DFT results

amorphous gallium zinc oxide with an atomic Ga:Zn ratio of 1:2, Zn atom (with a share of the trapped electrons; neighbours O at 1.96, 2.00 and 2.17 Å; nearest metal Ga at 2.47 Å; 1.97 Å from the defect) at an O vacancy (charge 0; the missing O was bonded to 1 Ga and 3 Zn; nearest metals Ga at 1.4 Å, Zn at 2.0 Å, Zn at 2.4 Å, Zn at 2.5 Å and Ga at 3.4 Å)
functional: HSE06 ΔSCF on r2SCAN geometries
remark: not checked against measurements; a learned potential made the glass; includes a lasting rearrangement of the glass
Zn 2p core-level binding energy shift relative to the Zn average in the defect-free film: -0.27 eV